Within r2SCAN meta-GGA, Ti on Zn's site in ZnInGaO4 (space group R3m) (ordered model, charge +2) is found to have a Ti displacement from the ideal lattice site of 0.04 Å.